First-principles data

- aqueous cleavage of the Si-Si bond of Si(SiH3)(PH2)(OH)-SiH3 (a cluster model of silicon with phosphorus) by OH⁻, explicit solvation by 3 further H2O, 1 mol dm⁻³ etchant, by an associative mechanism: DLPNO-CCSD(T)/CBS//B3LYP-D4 plus ωB97M-V/SMD solvation (remark: this method missed its lab check) Gibbs energy of the product complex relative to the separated reactants (25 °C) -103.3 kJ/mol
- Ge-Ge bond-breaking attack of OH⁻(aq) on the GeH(OH)₂-GeH₃ cluster model of germanium, explicit solvation by 3 further H2O, 1 mol dm⁻³ etchant, by an associative mechanism: ωB97M-V/C-PCM//B3LYP-D4 (remark: this method missed its lab check) Gibbs energy of the product complex relative to the separated reactants (25 °C) 1.9 kJ/mol
- the aqueous cleavage of the Si-C bond of SiF3-CH2SiH3 (a cluster model of SiC or SiCO) by HF2⁻, 3 further explicit waters, etchant at 1 mol/L, associative path: DLPNO-CCSD(T)/CBS//B3LYP-D4 plus ωB97M-V/SMD solvation (remark: this method missed its lab check) Gibbs energy of the product complex relative to the separated reactants (25 °C) -90.8 kJ/mol
- breaking of the Si–O bond in the SiO₂ model compound Si(OH)₂F-OSi(OH)₃ by HF combined with ethanoic acid under aqueous conditions, 3 additional explicit water molecules, 1 M preassociated etchant, associative pathway: r²SCAN-D4/SMD//B3LYP-D4 (remark: this method missed its lab check) Gibbs energy of the product complex relative to the separated reactants (25 °C) -5.2 kJ/mol
- the aqueous cleavage of the Si-Si bond of Si(OH)-Si under the dimer of a nine-atom cage cut from Si(100) and capped with H (a cluster model of silicon) by F⁻, 3 further explicit waters, etchant at 1 mol/L, associative path: ωB97M-V/SMD//B3LYP-D4 (remark: this method missed its lab check) Gibbs energy of the product complex relative to the separated reactants (25 °C) -56.2 kJ/mol
- the aqueous cleavage of the Si-O bond of SiF3-OSiH3 (a cluster model of SiO2) by HF2⁻, 3 further explicit waters, etchant at 1 mol/L, associative path: LC-ωPBE-D3(BJ)/SMD//B3LYP-D4 (remark: this method missed its lab check) Gibbs energy of the product complex relative to the separated reactants (25 °C) -37.7 kJ/mol
- hydrolytic cleavage of the silicon–oxygen bond of the SiO₂ model compound Si(OH)₃-OSi(OH)₃ by H₃O⁺ in aqueous acid, explicit solvation by 4 further H2O, 1 mol dm⁻³ etchant, by an associative mechanism: PBE0-D3(BJ)/SMD//B3LYP-D4 (remark: this method missed its lab check; probably too high, as the hydronium must stay beside the bond) Gibbs energy of the product complex relative to the separated reactants (25 °C) 27.1 kJ/mol
- the aqueous cleavage of the B-O bond of B(OH)2-OB(OH)2 (a cluster model of B2O3) by acid hydrolysis with H3O⁺, 3 further explicit waters, etchant at 1 mol/L, associative path: r²SCAN-D4/SMD//B3LYP-D4 (remark: this method missed its lab check; probably too high, as the hydronium must stay beside the bond) Gibbs energy of the product complex relative to the separated reactants (25 °C) 23.3 kJ/mol
- Ga–O bond cleavage in GaF₂(H₂O)-OGa(OH)₂(H₂O) (a cluster model of Ga₂O₃) by HF₂⁻ in aqueous solution, 3 additional explicit H₂O, etchant at 1 mol L⁻¹, path starting with binding of the new group at the metal center: PBE0-D3(BJ)/SMD//B3LYP-D4 (remark: this method missed its lab check; includes the metal's uptake of water; the metal may hold too few waters; forms with a further bridge, which can be much lower, were left out) Gibbs energy of the product complex relative to the separated reactants (25 °C) -29.6 kJ/mol
- breaking of the Ge-O bond in a cluster model of GeO₂, Ge(OGeH₃)(OH)₂-OGeH₃, on reaction with HF in the aqueous phase, explicit solvation by 3 further H2O, 1 mol dm⁻³ etchant, by an associative mechanism: ωB97M-V/C-PCM//B3LYP-D4 (remark: this method missed its lab check) Gibbs energy of the product complex relative to the separated reactants (25 °C) 13.9 kJ/mol
- hydrolytic cleavage of the silicon–oxygen bond of the SiO₂ model compound Si(OH)F₂-OSiH₃ facilitated by aqueous H₂SO₄, 3 additional explicit water molecules, 1 M preassociated etchant, associative pathway: ωB97M-V/C-PCM//B3LYP-D4 (remark: this method missed its lab check) Gibbs energy of the product complex relative to the separated reactants (25 °C) 36.6 kJ/mol
- aqueous cleavage of the Si-O bond of SiF3-OB(OH)3⁻ (a cluster model of borosilicate glass) by water, associative route in pure H₂O, 3 explicit waters in addition to the reactants: r²SCAN-D4/SMD//B3LYP-D4 (remark: this method missed its lab check) Gibbs energy of the product complex relative to the separated reactants (25 °C) -7.8 kJ/mol
- H₃PO₄-promoted hydrolytic cleavage of the Si–O bond of Si(NH₂)(OH)₂-OSiH₃ (a cluster representing silicon oxynitride) in water, explicit solvation by 3 further H2O, 1 mol dm⁻³ etchant, by an associative mechanism: LC-ωPBE-D3(BJ)/SMD//B3LYP-D4 (remark: this method missed its lab check) Gibbs energy of the product complex relative to the separated reactants (25 °C) 18.8 kJ/mol
- breaking of the Si-N bond by H₂F₃⁻(aq) in SiN_x modeled as the cluster Si(NH₂)₃-NHSiH₃, explicit solvation by 3 further H2O, 1 mol dm⁻³ etchant, by an associative mechanism: ωB97M-V/C-PCM//B3LYP-D4 (remark: this method missed its lab check) Gibbs energy of the product complex relative to the separated reactants (25 °C) -57.6 kJ/mol
- aqueous Si–Ge cleavage reaction between HF₂⁻ and Si(OSiH₃)₃-GeH₃ (a molecular model of SiGe with a native oxide overlayer), explicit solvation by 3 further H2O, 1 mol dm⁻³ etchant, by an associative mechanism: ωB97M-V/SMD//B3LYP-D4 (remark: this method missed its lab check) Gibbs energy of the product complex relative to the separated reactants (25 °C) -100.0 kJ/mol
- Si–O scission in Si(OH)₃-OH by H₃PO₄(aq), explicit solvation by 3 further H2O, 1 mol dm⁻³ etchant, by an associative mechanism: LC-ωPBE-D3(BJ)/SMD//B3LYP-D4 (remark: this method missed its lab check) Gibbs energy of the product complex relative to the separated reactants (25 °C) 12.4 kJ/mol
- the aqueous cleavage of the Ti-O bond of TiF3-OTi(OH)3 (a cluster model of TiO2) by HCl, 3 further explicit waters, etchant at 1 mol/L, its parts already together, a path on which the metal first binds the new group: ωB97M-V/SMD//B3LYP-D4 (remark: this method missed its lab check; includes the metal's uptake of water; the metal may hold too few waters; forms with a further bridge, which can be much lower, were left out) Gibbs energy of the product complex relative to the separated reactants (25 °C) -18.4 kJ/mol
- aqueous-phase scission of the silicon–germanium bond in SiH₂(OH)-Ge(GeH₃)₃ (a molecular model for SiGe) by the F⁻ ion, explicit solvation by 3 further H2O, 1 mol dm⁻³ etchant, by an associative mechanism: r²SCAN-D4/SMD//B3LYP-D4 (remark: this method missed its lab check) Gibbs energy of the product complex relative to the separated reactants (25 °C) -36.3 kJ/mol
- aqueous-phase scission of the hafnium–oxygen bond in Hf(OH)₃-OHf(OH)₃ (a molecular model for HfO₂) by the F⁻ ion, no further explicit waters, etchant at 1 mol/L, a path on which the metal first binds the new group: LC-ωPBE-D3(BJ)/SMD//B3LYP-D4 (remark: this method missed its lab check; includes the metal's uptake of water; the metal may hold too few waters; with so few waters the separated reactants lie too high, so the etchant seems too reactive; forms with a further bridge, which can be much lower, were left out) Gibbs energy of the product complex relative to the separated reactants (25 °C) 4.5 kJ/mol
- the aqueous cleavage of the Si-N bond of Si(NHSiH3)3-NH2 (a cluster model of silicon nitride) by H3PO4, 3 further explicit waters, etchant at 1 mol/L, associative path: PBE0-D3(BJ)/SMD//B3LYP-D4 (remark: this method missed its lab check) Gibbs energy of the product complex relative to the separated reactants (25 °C) -85.8 kJ/mol
- the aqueous cleavage of the Si-Ge bond of SiHF2-GeH3 (a cluster model of SiGe) by HF2⁻, 3 further explicit waters, etchant at 1 mol/L, associative path: PBE0-D3(BJ)/SMD//B3LYP-D4 (remark: this method missed its lab check) Gibbs energy of the product complex relative to the separated reactants (25 °C) -105.6 kJ/mol
- nucleophilic cleavage by F⁻ of the Si–N bond in the Si(NH₂)₃-NH₂ cluster model of Si3N4 in aqueous media, explicit solvation by 3 further H2O, 1 mol dm⁻³ etchant, by an associative mechanism: ωB97M-V/SMD//B3LYP-D4 (remark: this method missed its lab check) Gibbs energy of the product complex relative to the separated reactants (25 °C) 0.6 kJ/mol
- the aqueous cleavage of the Si-Si bond of SiH(SiH3)(OH)-SiH3 (a cluster model of silicon) by HF2⁻, 3 further explicit waters, etchant at 1 mol/L, associative path: ωB97M-V/SMD//B3LYP-D4 (remark: this method missed its lab check) Gibbs energy of the product complex relative to the separated reactants (25 °C) -108.6 kJ/mol
- breaking of the Si-O bond in a cluster model of SiO₂, SiF₃-OSiF₃, by HF with H₃O⁺ participation in the aqueous phase, 3 additional explicit water molecules, 1 M preassociated etchant, associative pathway: ωB97M-V/C-PCM//B3LYP-D4 (remark: this method missed its lab check) Gibbs energy of the product complex relative to the separated reactants (25 °C) 56.9 kJ/mol
- aqueous cleavage of the Si-O bond of SiF3-OAs(OH)2 (a cluster model of arsenic-doped oxide) by water, associative route in pure H₂O, 3 explicit waters in addition to the reactants: ωB97M-V/C-PCM//B3LYP-D4 (remark: this method missed its lab check) Gibbs energy of the product complex relative to the separated reactants (25 °C) 17.1 kJ/mol
- splitting of Si(OH)₃-OSi(OH)₃ (SiO₂ model cluster) at the Si–O bond by H₂O₂ (its O–O bond remaining unbroken) under aqueous conditions, explicit solvation by 3 further H2O, 1 mol dm⁻³ etchant, by an associative mechanism: PBE0-D3(BJ)/SMD//B3LYP-D4 (remark: this method missed its lab check) Gibbs energy of the product complex relative to the separated reactants (25 °C) 39.1 kJ/mol
- the aqueous cleavage of the Ge-Si bond of GeH(OH)2-SiH3 (a cluster model of SiGe) by OH⁻, 3 further explicit waters, etchant at 1 mol/L, associative path: r²SCAN-D4/SMD//B3LYP-D4 (remark: this method missed its lab check) Gibbs energy of the product complex relative to the separated reactants (25 °C) -25.2 kJ/mol
- aqueous cleavage of the Si-F bond of Si(OSiH3)3-F (a cluster model of fluorinated SiO2) by water (helped by F⁻), explicit solvation by 3 further H2O, 1 mol dm⁻³ etchant, by an associative mechanism: PBE0-D3(BJ)/SMD//B3LYP-D4 (remark: this method missed its lab check) Gibbs energy of the product complex relative to the separated reactants (25 °C) 19.3 kJ/mol
- the aqueous cleavage of the Si-Ge bond of Si(GeH3)2(OH)-GeH3 (a cluster model of SiGe) by HF2⁻, 3 further explicit waters, etchant at 1 mol/L, associative path: LC-ωPBE-D3(BJ)/SMD//B3LYP-D4 (remark: this method missed its lab check) Gibbs energy of the product complex relative to the separated reactants (25 °C) -59.9 kJ/mol
- In–N bond rupture by aqueous HF₂⁻ attack on the [In(OH)₃–NH₂]⁻ cluster used to model InN in alkali, 3 additional explicit H₂O, etchant at 1 mol L⁻¹, path starting with binding of the new group at the metal center: r²SCAN-D4/SMD//B3LYP-D4 (remark: this method missed its lab check; continuum solvation is poor at so high a charge; includes the metal's uptake of water; the metal may hold too few waters) Gibbs energy of the product complex relative to the separated reactants (25 °C) -70.9 kJ/mol
- aqueous Si(OH)₃-F + H2O reaction (Si–F cleavage assisted by NH₃), explicit solvation by 3 further H2O, 1 mol dm⁻³ etchant, by an associative mechanism: DLPNO-CCSD(T)/CBS//B3LYP-D4 plus ωB97M-V/SMD solvation (remark: this method missed its lab check) Gibbs energy of the product complex relative to the separated reactants (25 °C) 9.2 kJ/mol
- hydrolysis of the Si–O bond in the SiO₂ cluster model Si(OSiH₃)₂(OCH₃)-OSiH₃ by H2O in aqueous solution, associative route in pure H₂O, 3 explicit waters in addition to the reactants: r²SCAN-D4/SMD//B3LYP-D4 (remark: this method missed its lab check) Gibbs energy of the product complex relative to the separated reactants (25 °C) 22.2 kJ/mol